{"compound": "Al0.108Ga0.892P", "space_group": "F-43m", "system": "random alloy", "method": "DFT (r2SCAN)", "average first-neighbour Al–P interatomic distance [Å]": 2.36, "average first-neighbour Ga–P interatomic distance [Å]": 2.36}
{"compound": "LaTi0.25Ga0.75O3", "space_group": "Pnma", "system": "random mixed crystal", "method": "r2SCAN+U", "average first-neighbour Ti–O interatomic distance [Å]": 2.03, "average first-neighbour Ga–O interatomic distance [Å]": 1.99}
{"compound": "Pd0.254Cu0.746", "space_group": "Fm-3m", "system": "random mixed crystal", "method": "DFT (r2SCAN)", "average Pd–Pd nearest-neighbor distance [Å]": 2.68, "average first-neighbour Pd–Cu interatomic distance [Å]": 2.61, "average Cu–Cu nearest-neighbor distance [Å]": 2.58}
{"compound": "Co2FeAl0.75Si0.25", "space_group": "Fm-3m", "system": "random mixed crystal", "method": "DFT (r2SCAN)", "average first-neighbour Co–Al interatomic distance [Å]": 2.45, "average first-neighbour Co–Si interatomic distance [Å]": 2.41}
{"compound": "LaTi0.75Y0.25O3", "space_group": "Pnma", "system": "random mixed crystal", "method": "r2SCAN+U", "average first-neighbour Ti–O interatomic distance [Å]": 2.07, "average first-neighbour Y–O interatomic distance [Å]": 2.22}
{"compound": "Cu2ZnSi0.75Ge0.25S4", "space_group": "Pmn2_1", "system": "random mixed crystal", "method": "DFT (r2SCAN)", "average first-neighbour Si–S interatomic distance [Å]": 2.15, "average first-neighbour Ge–S interatomic distance [Å]": 2.24}
{"compound": "MgTa0.214Bi1.786O6", "space_group": "P4_2/mnm", "system": "random mixed crystal", "method": "DFT (r2SCAN)", "average first-neighbour Ta–O interatomic distance [Å]": 2.00, "average first-neighbour Bi–O interatomic distance [Å]": 2.10}
{"compound": "Sc0.75Zr0.25Au3", "space_group": "Pmmn", "system": "random mixed crystal", "method": "DFT (r2SCAN)", "average first-neighbour Sc–Au interatomic distance [Å]": 2.94, "average first-neighbour Zr–Au interatomic distance [Å]": 2.95}
{"compound": "Ta0.25Sc0.75B2", "space_group": "P6/mmm", "system": "random mixed crystal", "method": "DFT (r2SCAN)", "average first-neighbour Ta–B interatomic distance [Å]": 2.48, "average first-neighbour Sc–B interatomic distance [Å]": 2.50}
{"compound": "Ba0.75Ca0.25WO4", "space_group": "I4_1/a", "system": "random mixed crystal", "method": "DFT (r2SCAN)", "average first-neighbour Ba–O interatomic distance [Å]": 2.74, "average first-neighbour Ca–O interatomic distance [Å]": 2.55}
{"compound": "InLuO3", "space_group": "Ia-3", "system": "random alloy", "method": "DFT (r2SCAN)", "average first-neighbour In–O interatomic distance [Å]": 2.20, "average first-neighbour Lu–O interatomic distance [Å]": 2.23}
{"compound": "RuAl0.733Ga0.267", "space_group": "Pm-3m", "system": "random alloy", "method": "DFT (r2SCAN)", "average first-neighbour Ru–Al interatomic distance [Å]": 2.59, "average first-neighbour Ru–Ga interatomic distance [Å]": 2.58}
{"compound": "FeCo0.733Si0.267", "space_group": "Pm-3m", "system": "random mixed crystal", "method": "DFT (r2SCAN)", "average first-neighbour Fe–Co interatomic distance [Å]": 2.45, "average first-neighbour Fe–Si interatomic distance [Å]": 2.45}
{"compound": "AgGa0.367In0.633O2", "space_group": "R-3m", "system": "random mixed crystal", "method": "DFT (r2SCAN)", "average first-neighbour Ga–O interatomic distance [Å]": 2.02, "average first-neighbour In–O interatomic distance [Å]": 2.17}
{"compound": "Ta0.25Ho0.75B2", "space_group": "P6/mmm", "system": "random mixed crystal", "method": "DFT (r2SCAN)", "average first-neighbour Ta–B interatomic distance [Å]": 2.57, "average first-neighbour Ho–B interatomic distance [Å]": 2.63}
{"compound": "AlSb0.745As0.255", "space_group": "F-43m", "system": "random mixed crystal", "method": "r2SCAN+rVV10", "average first-neighbour Al–Sb interatomic distance [Å]": 2.65, "average first-neighbour Al–As interatomic distance [Å]": 2.50}
{"compound": "La2Cu0.5Pd0.5O4", "space_group": "I4/mmm", "system": "random mixed crystal", "method": "DFT (r2SCAN)", "average first-neighbour Cu–O interatomic distance [Å]": 1.98, "average first-neighbour Pd–O interatomic distance [Å]": 2.06}
{"compound": "Ta2V0.667Ni0.333O6", "space_group": "P42/mnm", "system": "random alloy", "method": "r2SCAN+U", "average first-neighbour V–O interatomic distance [Å]": 2.12, "average first-neighbour Ni–O interatomic distance [Å]": 2.09}
{"compound": "Ti0.476Hf0.524Te2", "space_group": "P-3m1", "system": "random alloy", "method": "r2SCAN+rVV10", "average first-neighbour Ti–Te interatomic distance [Å]": 2.79, "average first-neighbour Hf–Te interatomic distance [Å]": 2.86}
{"compound": "CuAlTe0.5S1.5", "space_group": "I-42d", "system": "random mixed crystal", "method": "r2SCAN+rVV10", "average first-neighbour Cu–Te interatomic distance [Å]": 2.55, "average first-neighbour Cu–S interatomic distance [Å]": 2.32, "average first-neighbour Al–Te interatomic distance [Å]": 2.57, "average first-neighbour Al–S interatomic distance [Å]": 2.28}
{"compound": "Co0.75Zn0.25Pt", "space_group": "P4/mmm", "system": "random mixed crystal", "method": "DFT (r2SCAN)", "average Co–Co nearest-neighbor distance [Å]": 2.69, "average first-neighbour Co–Zn interatomic distance [Å]": 2.81, "average first-neighbour Co–Pt interatomic distance [Å]": 2.66, "average Zn–Zn nearest-neighbor distance [Å]": 2.78, "average first-neighbour Zn–Pt interatomic distance [Å]": 2.66}
{"compound": "TaIr2.25Co0.75", "space_group": "Pm-3m", "system": "random alloy", "method": "DFT (r2SCAN)", "average first-neighbour Ta–Ir interatomic distance [Å]": 2.73, "average first-neighbour Ta–Co interatomic distance [Å]": 2.70, "average Ir–Ir nearest-neighbor distance [Å]": 2.74, "average first-neighbour Ir–Co interatomic distance [Å]": 2.70, "average Co–Co nearest-neighbor distance [Å]": 2.71}
{"compound": "Lu0.875Gd0.125TaO4", "space_group": "P2/c", "system": "random mixed crystal", "method": "DFT (r2SCAN)", "average first-neighbour Lu–O interatomic distance [Å]": 2.34, "average first-neighbour Gd–O interatomic distance [Å]": 2.39}
{"compound": "Cu2Hg0.75Co0.25GeS4", "space_group": "I-42m", "system": "random alloy", "method": "DFT (r2SCAN)", "average first-neighbour Hg–S interatomic distance [Å]": 2.56, "average first-neighbour Co–S interatomic distance [Å]": 2.31}